LAK with a full core hole on r2SCAN geometries predicts that an O atom (neighbours Ga at 1.85 Å (which has 4 O), Ga at 1.87 Å (5 O), Ga at 2.07 Å (5 O)) in amorphous In-Ga-Zn-O (In:Ga:Zn = 2:2:1) (defect-free, quenched sample 3, 1 eV broadening, energy scale calibrated to ZnO's measured peak) (remark: not checked against measurements; a learned potential made the glass) has a peak cross-section of the O K-edge absorption (1st of 4 peaks) of 1.31 Mb, a peak cross-section of the O K-edge absorption (2nd of 4 peaks) of 0.66 Mb, a peak cross-section of the O K-edge absorption (3rd of 4 peaks) of 0.59 Mb and a peak cross-section of the O K-edge absorption (4th of 4 peaks) of 0.36 Mb. r2SCAN with a full core hole predicts that an O atom (neighbours Ga at 1.82 Å (which has 4 O), Zn at 1.90 Å (5 O), Zn at 2.03 Å (4 O), Zn at 2.22 Å (5 O)) in amorphous In-Ga-Zn-O (In:Ga:Zn = 1:1:2) (defect-free, quenched sample 4, 1 eV broadening, energy scale calibrated to ZnO's measured peak) (remark: not checked against measurements; a learned potential made the glass) has a peak cross-section of the O K-edge absorption (1st of 3 peaks) of 0.96 Mb, a peak cross-section of the O K-edge absorption (2nd of 3 peaks) of 0.95 Mb and a peak cross-section of the O K-edge absorption (3rd of 3 peaks) of 0.42 Mb. LAK with a full core hole on r2SCAN geometries gives an O atom (of a hydroxyl; neighbours Ga at 1.91 Å (which has 5 O), Ga at 1.95 Å (5 O); H at 0.978 Å; 0.98 Å from the defect) at interstitial H (charge +1; as a hydroxyl; nearest metals Ga at 2.4 Å, In at 2.5 Å, Ga at 2.5 Å, In at 2.6 Å and In at 3.3 Å) in amorphous In-Ga oxide (In:Ga = 3:1) (1 eV broadening, energy scale calibrated to ZnO's measured peak) (remark: not checked against measurements; a learned potential made the glass) a peak cross-section of the O K-edge absorption (1st of 3 peaks) of 1.34 Mb, a peak cross-section of the O K-edge absorption (2nd of 3 peaks) of 1.01 Mb and a peak cross-section of the O K-edge absorption (3rd of 3 peaks) of 0.44 Mb. LAK with a full core hole on r2SCAN geometries gives an O atom (of a hydroxyl; neighbours Zn at 2.03 Å (which has 4 O), Zn at 2.11 Å (5 O), In at 2.28 Å (5 O); H at 1.002 Å; 1.0 Å from the defect) at interstitial H (charge +1; as a hydroxyl; nearest metals Zn at 2.4 Å, Zn at 2.5 Å, Zn at 2.7 Å, Ga at 2.9 Å and In at 2.9 Å) in amorphous In-Ga-Zn-O (In:Ga:Zn = 1:3:6) (1 eV broadening, energy scale calibrated to ZnO's measured peak) (remark: not checked against measurements; a learned potential made the glass) a peak cross-section of the O K-edge absorption (1st of 3 peaks) of 1.18 Mb, a peak cross-section of the O K-edge absorption (2nd of 3 peaks) of 1.56 Mb and a peak cross-section of the O K-edge absorption (3rd of 3 peaks) of 0.38 Mb. r2SCAN with a full core hole gives an O atom (neighbours Zn at 1.89 Å (which has 4 O), Zn at 2.00 Å (4 O), In at 2.06 Å (6 O), Zn at 2.22 Å (5 O)) in amorphous In-Ga-Zn-O (In:Ga:Zn = 2:1:2) (defect-free, quenched sample 4, rearranged to a lower form, 1 eV broadening, energy scale calibrated to ZnO's measured peak) (remark: not checked against measurements; a learned potential made the glass) a peak cross-section of the O K-edge absorption (1st of 2 peaks) of 0.88 Mb and a peak cross-section of the O K-edge absorption (2nd of 2 peaks) of 0.61 Mb. r2SCAN with a full core hole predicts that an O atom (neighbours Zn at 1.96 Å (which has 4 O), In at 2.04 Å (5 O), In at 2.15 Å (5 O), In at 2.41 Å (6 O)) in amorphous In-Ga-Zn oxide (In:Ga:Zn = 5:1:3) (defect-free, quenched sample 4, 1 eV broadening, energy scale calibrated to ZnO's measured peak) (remark: not checked against measurements; a learned potential made the glass) has a peak cross-section of the O K-edge absorption (1st of 2 peaks) of 0.88 Mb and a peak cross-section of the O K-edge absorption (2nd of 2 peaks) of 0.82 Mb. r2SCAN with half a core hole predicts that an O atom (neighbours Ga at 1.89 Å (which has 5 O), Ga at 2.05 Å (5 O), Ga at 2.07 Å (4 O), Ga at 2.16 Å (5 O); 3.45 Å from the defect) at an O vacancy (charge +2; the missing O was bonded to 3 Ga; nearest metals Ga at 2.4 Å, Ga at 2.5 Å, Ga at 2.6 Å, Ga at 3.5 Å and Ga at 3.5 Å) in amorphous form of Ga$_{2}$O$_{3}$ (1 eV broadening, energy scale calibrated to ZnO's measured peak) (remark: not checked against measurements; a learned potential made the glass; includes a lasting rearrangement of the glass) has a peak cross-section of the O K-edge absorption (1st of 3 peaks) of 1.23 Mb, a peak cross-section of the O K-edge absorption (2nd of 3 peaks) of 0.84 Mb and a peak cross-section of the O K-edge absorption (3rd of 3 peaks) of 1.20 Mb. r2SCAN with half a core hole gives an O atom (of a hydroxyl; neighbours Ga at 1.88 Å (which has 4 O), Zn at 2.05 Å (5 O), Zn at 2.24 Å (5 O); H at 1.010 Å; 1.01 Å from the defect) at interstitial H (charge +1; as a hydroxyl; nearest metals Zn at 2.3 Å, Ga at 2.4 Å, Ga at 2.7 Å, Zn at 2.8 Å and Zn at 3.2 Å) in amorphous In-Ga-Zn-O (In:Ga:Zn = 1:1:4) (1 eV broadening, energy scale calibrated to ZnO's measured peak) (remark: not checked against measurements; a learned potential made the glass; includes a lasting rearrangement of the glass) a peak cross-section of the O K-edge absorption (1st of 2 peaks) of 1.07 Mb and a peak cross-section of the O K-edge absorption (2nd of 2 peaks) of 1.63 Mb. r2SCAN with a full core hole predicts that an O atom (of a hydroxyl; neighbours Ga at 1.84 Å (which has 4 O), Zn at 2.00 Å (4 O); H at 0.982 Å; 0.98 Å from the defect) at interstitial H (charge +1; as a hydroxyl; nearest metals Ga at 2.3 Å, Zn at 2.6 Å, Zn at 2.8 Å, Ga at 3.3 Å and In at 3.5 Å) in low-density amorphous structure of InGaZnO$_{4}$ at 5.24 grams per cubic centimetre (1 eV broadening, energy scale calibrated to ZnO's measured peak) (remark: not checked against measurements; a learned potential made the glass) has a peak cross-section of the O K-edge absorption (the only peak) of 1.45 Mb. LAK with a full core hole on r2SCAN geometries predicts that an O atom (neighbours Ga at 1.85 Å (which has 5 O), In at 2.05 Å (5 O), In at 2.05 Å (4 O)) in amorphous In-Ga-Zn-O (In:Ga:Zn = 4:1:1) (defect-free, quenched sample 2, 1 eV broadening, energy scale calibrated to ZnO's measured peak) (remark: not checked against measurements; a learned potential made the glass) has a peak cross-section of the O K-edge absorption (1st of 2 peaks) of 1.14 Mb and a peak cross-section of the O K-edge absorption (2nd of 2 peaks) of 1.01 Mb. r2SCAN with a full core hole predicts that an O atom (of a hydroxyl; neighbours Zn at 1.94 Å (which has 4 O), Zn at 2.22 Å (5 O), In at 2.26 Å (6 O); H at 0.991 Å; 0.99 Å from the defect) at interstitial H (charge +1; as a hydroxyl; nearest metals Zn at 2.2 Å, Zn at 2.3 Å, Zn at 2.4 Å, In at 2.8 Å and In at 2.9 Å) in amorphous In-Ga-Zn-O (In:Ga:Zn = 5:1:6) (1 eV broadening, energy scale calibrated to ZnO's measured peak) (remark: not checked against measurements; a learned potential made the glass) has a peak cross-section of the O K-edge absorption (1st of 2 peaks) of 1.44 Mb and a peak cross-section of the O K-edge absorption (2nd of 2 peaks) of 0.45 Mb. r2SCAN with half a core hole predicts that an O atom (neighbours Ga at 1.98 Å (which has 5 O), Zn at 1.99 Å (4 O), In at 2.08 Å (5 O), In at 2.20 Å (6 O)) in amorphous In-Ga-Zn-O (In:Ga:Zn = 3:1:1) (defect-free, quenched sample 1, 1 eV broadening, energy scale calibrated to ZnO's measured peak) (remark: not checked against measurements; a learned potential made the glass) has a peak cross-section of the O K-edge absorption (1st of 3 peaks) of 0.98 Mb, a peak cross-section of the O K-edge absorption (2nd of 3 peaks) of 1.07 Mb and a peak cross-section of the O K-edge absorption (3rd of 3 peaks) of 0.49 Mb. r2SCAN with a full core hole gives an O atom (neighbours Zn at 1.99 Å (which has 4 O), In at 2.17 Å (5 O), In at 2.28 Å (6 O), In at 2.38 Å (6 O); 2.6 Å from the defect) at an O vacancy (charge +2; the missing O was bonded to 3 In; nearest metals In at 2.4 Å, In at 2.6 Å, In at 2.9 Å, In at 2.9 Å and Zn at 3.2 Å) in amorphous In-Ga-Zn oxide (In:Ga:Zn = 10:1:1) (1 eV broadening, energy scale calibrated to ZnO's measured peak) (remark: not checked against measurements; a learned potential made the glass) a peak cross-section of the O K-edge absorption (1st of 2 peaks) of 1.10 Mb and a peak cross-section of the O K-edge absorption (2nd of 2 peaks) of 0.72 Mb. LAK with a full core hole on r2SCAN geometries gives an O atom (neighbours Zn at 1.96 Å (which has 4 O), Zn at 2.02 Å (4 O), In at 2.26 Å (5 O), In at 2.27 Å (6 O); 2.52 Å from the defect) at an O vacancy (charge +2; the missing O was bonded to 2 In and 1 Zn; nearest metals In at 2.1 Å, Zn at 2.2 Å, In at 2.3 Å, Zn at 2.9 Å and In at 2.9 Å) in amorphous In-Zn-O with In:Zn = 1:1 (1 eV broadening, energy scale calibrated to ZnO's measured peak) (remark: not checked against measurements; a learned potential made the glass) a peak cross-section of the O K-edge absorption (1st of 3 peaks) of 1.04 Mb, a peak cross-section of the O K-edge absorption (2nd of 3 peaks) of 0.87 Mb and a peak cross-section of the O K-edge absorption (3rd of 3 peaks) of 0.39 Mb. LAK with a full core hole on r2SCAN geometries predicts that an O atom (neighbours In at 2.05 Å (which has 4 O), In at 2.12 Å (6 O), In at 2.20 Å (5 O); 2.12 Å from the defect) at an O vacancy (charge +2; the missing O was bonded to 4 In; nearest metals In at 2.2 Å, In at 2.5 Å, In at 2.9 Å, In at 3.0 Å and In at 3.6 Å) in amorphous form of In$_{2}$O$_{3}$ (1 eV broadening, energy scale calibrated to ZnO's measured peak) (remark: not checked against measurements; a learned potential made the glass) has a peak cross-section of the O K-edge absorption (1st of 3 peaks) of 1.03 Mb, a peak cross-section of the O K-edge absorption (2nd of 3 peaks) of 0.67 Mb and a peak cross-section of the O K-edge absorption (3rd of 3 peaks) of 0.42 Mb. r2SCAN with half a core hole gives an O atom (of a hydroxyl; neighbours Ga at 1.92 Å (which has 5 O), Zn at 2.07 Å (4 O), In at 2.52 Å (5 O); H at 0.992 Å; 0.99 Å from the defect) at interstitial H (charge +1; as a hydroxyl; nearest metals Zn at 2.3 Å, Ga at 2.4 Å, Zn at 2.7 Å, In at 2.8 Å and Ga at 2.9 Å) in amorphous In-Ga-Zn-O (In:Ga:Zn = 3:1:2) (1 eV broadening, energy scale calibrated to ZnO's measured peak) (remark: not checked against measurements; a learned potential made the glass) a peak cross-section of the O K-edge absorption (1st of 2 peaks) of 1.20 Mb and a peak cross-section of the O K-edge absorption (2nd of 2 peaks) of 1.28 Mb. LAK with a full core hole on r2SCAN geometries predicts that an O atom (neighbours Ga at 1.84 Å (which has 4 O), Ga at 1.85 Å (4 O), In at 2.10 Å (6 O)) in amorphous In-Ga-O with In:Ga = 1:1 (defect-free, quenched sample 4, 1 eV broadening, energy scale calibrated to ZnO's measured peak) (remark: not checked against measurements; a learned potential made the glass) has a peak cross-section of the O K-edge absorption (1st of 3 peaks) of 0.92 Mb, a peak cross-section of the O K-edge absorption (2nd of 3 peaks) of 0.91 Mb and a peak cross-section of the O K-edge absorption (3rd of 3 peaks) of 0.39 Mb. r2SCAN with a full core hole predicts that an O atom (of a hydroxyl; neighbours In at 2.17 Å (which has 6 O), In at 2.25 Å (6 O), In at 2.29 Å (6 O); H at 0.967 Å; 0.97 Å from the defect) at interstitial H (charge +1; as a hydroxyl; nearest metals In at 2.7 Å, In at 2.7 Å, In at 2.8 Å, In at 3.2 Å and Ga at 3.4 Å) in amorphous In-Ga-Zn-O (In:Ga:Zn = 2:1:1) (1 eV broadening, energy scale calibrated to ZnO's measured peak) (remark: not checked against measurements; a learned potential made the glass) has a peak cross-section of the O K-edge absorption (1st of 2 peaks) of 1.42 Mb and a peak cross-section of the O K-edge absorption (2nd of 2 peaks) of 0.92 Mb. r2SCAN with half a core hole predicts that an O atom (neighbours Zn at 1.89 Å (which has 4 O), In at 2.03 Å (6 O), In at 2.18 Å (5 O)) in amorphous In-Ga-Zn-O (In:Ga:Zn = 1:3:2) (defect-free, quenched sample 1, 1 eV broadening, energy scale calibrated to ZnO's measured peak) (remark: not checked against measurements; a learned potential made the glass) has a peak cross-section of the O K-edge absorption (1st of 5 peaks) of 0.93 Mb, a peak cross-section of the O K-edge absorption (2nd of 5 peaks) of 0.86 Mb, a peak cross-section of the O K-edge absorption (3rd of 5 peaks) of 0.76 Mb, a peak cross-section of the O K-edge absorption (4th of 5 peaks) of 0.96 Mb and a peak cross-section of the O K-edge absorption (5th of 5 peaks) of 0.41 Mb. r2SCAN with a full core hole gives an O atom (neighbours Ga at 1.85 Å (which has 4 O), Ga at 1.86 Å (5 O), In at 2.23 Å (6 O)) in amorphous In-Ga-Zn-O (In:Ga:Zn = 1:2:1) (defect-free, quenched sample 1, 1 eV broadening, energy scale calibrated to ZnO's measured peak) (remark: not checked against measurements; a learned potential made the glass) a peak cross-section of the O K-edge absorption (1st of 2 peaks) of 0.99 Mb and a peak cross-section of the O K-edge absorption (2nd of 2 peaks) of 1.01 Mb. LAK with a full core hole on r2SCAN geometries gives an O atom (neighbours Zn at 2.05 Å (which has 4 O), Zn at 2.05 Å (4 O), Zn at 2.13 Å (3 O), In at 2.16 Å (5 O); 1.91 Å from the defect) at an O vacancy (charge 0; the missing O was bonded to 1 In and 3 Zn; nearest metals Zn at 1.4 Å, Zn at 1.8 Å, In at 2.0 Å, Zn at 2.5 Å and Zn at 3.1 Å) in amorphous In-Zn-O with In:Zn = 1:3 (1 eV broadening, energy scale calibrated to ZnO's measured peak) (remark: not checked against measurements; a learned potential made the glass; the structure isn't a minimum in HSE06) a peak cross-section of the O K-edge absorption (1st of 2 peaks) of 0.98 Mb and a peak cross-section of the O K-edge absorption (2nd of 2 peaks) of 0.46 Mb. r2SCAN with a full core hole predicts that an O atom (neighbours Zn at 2.02 Å (which has 4 O), Zn at 2.05 Å (4 O), Zn at 2.11 Å (4 O), In at 2.13 Å (5 O); 2.62 Å from the defect) at an O vacancy (charge 0; the missing O was bonded to 2 In, 1 Ga and 1 Zn; nearest metals In at 1.7 Å, Zn at 1.9 Å, In at 2.5 Å, Ga at 2.6 Å and Zn at 3.5 Å) in amorphous In-Ga-Zn-O (In:Ga:Zn = 4:2:3) (1 eV broadening, energy scale calibrated to ZnO's measured peak) (remark: not checked against measurements; a learned potential made the glass; it may ionize in a larger cell) has a peak cross-section of the O K-edge absorption (1st of 3 peaks) of 1.08 Mb, a peak cross-section of the O K-edge absorption (2nd of 3 peaks) of 0.73 Mb and a peak cross-section of the O K-edge absorption (3rd of 3 peaks) of 0.44 Mb.